Simulation summary

DFT-PBEsol gives a 6-atom Au cluster on α-cristobalite SiO2(101) at 4.9 F nm⁻² (most stable configuration found, no reaction with the surface) (remark: the same calculation in r2SCAN+rVV10 missed its lab check; a cluster changed between flat and heaped in this method; the flat form isn't level) an island binding energy per atom with respect to well-separated adatoms (> 0 if bound) of 2.13 eV, a reaction energy for cluster(N) → cluster(N−1) + isolated adatom, all adsorbed of 3.40 eV, an E/atom above the bulk metal of 1.49 eV, an E_bind per atom, free-atom reference (positive = stable) of 2.24 eV, an energy required to break up into separate 4- and 2-atom clusters on the surface of 3.04 eV and an energy required to break up into separate 3- and 3-atom clusters on the surface of 4.50 eV.

DFT-HSE06 predicts that interstitial H in a-InGaZnO4 cooled at a rate of 270 K ps⁻¹ (realization no. 3 of the 168-atom cell, electron chemical potential at the CBM, atomic reference ½H2) (remark: a learned potential made the glass; not checked against measurements; includes a lasting rearrangement of the glass) has a minimum formation energy across sites in the -1 charge state (O–H configuration with two electrons trapped nearby) of 0.03 eV.